Compound & System & Theory & Remark & Result \\
\hline
reaction Ru(C2H5)Cp(CO)2* → Ru(cyclo[CCHCHCHCH])(C2H5)(CO)2* + H* on Ru(10-15) precovered with 8.9 O per nm² & simulation cell of 1.69 nm² in the surface plane & optB88-vdW//rev-vdW-DF2 & the same calculation in rev-vdW-DF2 missed its lab check on clean surfaces' barriers; the layer rearranges into a higher form than its reference, and a lower one may exist; the layer has a lower arrangement that the search missed; the search may have missed a lower arrangement of the layer & activation energy from the adsorbed reactant 0.85 eV \\
surface reaction Al(CH3)3(a) → Al(CH3)2(a) + CH3(a) on Al-terminated RuAl(100) with F preadsorbed at 13.0 atoms nm⁻² & simulation cell of 1.07 nm² in the surface plane & rev-vdW-DF2 & this method missed its lab check on clean surfaces' barriers; the surface itself rearranges; the layer rearranges into a higher form than its reference, and a lower one may exist; an earlier saddle may be higher & activation energy from the adsorbed reactant 0.22 eV; activation barrier for the back reaction starting from separately adsorbed products 1.11 eV \\
Rh(CH2CHCH2)(CO)2* → Rh(CH2CHCH)(CO)2* + H* on Rh(211) already carrying 7.5 × 10¹⁴ CO/cm² & simulation cell of 1.07 nm² in the surface plane & optB88-vdW//rev-vdW-DF2 & the same calculation in rev-vdW-DF2 missed its lab check on clean surfaces' barriers; the layer rearranges into a higher form than its reference, and a lower one may exist; the barrier may be too high, as the path starts above the reactants' lowest state & activation energy from the adsorbed reactant 0.97 eV \\
the reaction Ir(CH2CHCH2)(CO)3* → Ir(CH2CHCH)(CO)3* + H* on Ir(100) & - & RPBE//rev-vdW-DF2 & it probably has a faster way to split & activation energy from the adsorbed reactant 0.63 eV; transition-state level on the energy profile, with the gas-phase reactant as zero -2.36 eV \\
the reaction MoCl5* → MoCl4* + Cl* on Mo(321) precovered with 10.8 NH per nm² & 1.11 nm² cell & rev-vdW-DF2 & this method missed its lab check on clean surfaces' barriers; the layer rearranges into a higher form than its reference, and a lower one may exist; the saddle has no imaginary mode on a rigid slab & activation energy from the adsorbed reactant 0.19 eV \\
dissociation of adsorbed Al(CH3)2Cl into adsorbed Al(CH3)Cl and CH3 on the Al/Ni-terminated NiAl(110) surface bearing 7.5 Cl atoms per nm² & simulation cell of 0.94 nm² in the surface plane & rev-vdW-DF2 & this method missed its lab check on clean surfaces' barriers; the layer rearranges into a higher form than its reference, and a lower one may exist; an adsorbed state may be short-lived; only an estimate, as no saddle converged & activation energy from the adsorbed reactant 0.70 eV \\
Mo(PF3)6* → Mo(PF3)5* + PF3* on Si-terminated Mo5Si3(110) & - & RPBE//rev-vdW-DF2 & the reactant is unbound in this method, so this means little & activation energy from the adsorbed reactant 1.61 eV \\
formation of SiH2Cl* and H* from SiH3Cl* on the Co/Si-terminated CoSi(100) slab with Cl preadsorbed at an areal density of 8.5 nm⁻² & simulation cell of 1.17 nm² in the surface plane & RPBE//rev-vdW-DF2 & the surface itself rearranges; an adsorbed state may be short-lived; the reactant is unbound in this method, so this means little & activation energy from the adsorbed reactant 1.93 eV \\
the reaction SiF2CH3* → SiFCH3* + F* on Mo/Si-terminated tetragonal MoSi2(110) & - & optB88-vdW//rev-vdW-DF2 & the same calculation in rev-vdW-DF2 missed its lab check & activation energy from the adsorbed reactant 0.65 eV \\
the reaction ZrBr2* → ZrBr* + Br* on Al-terminated D023-ZrAl3(110) & - & RPBE//rev-vdW-DF2 & the saddle has no imaginary mode on a rigid slab & activation energy from the adsorbed reactant 0.53 eV \\
the reaction CHCOH* → CCOH* + H* on Al/Cu-terminated η2-CuAl(001) (axes b < c < a) & - & optB88-vdW//rev-vdW-DF2 & the same calculation in rev-vdW-DF2 missed its lab check & activation energy from the adsorbed reactant 1.64 eV; transition-state level on the energy profile, with the gas-phase reactant as zero -1.10 eV \\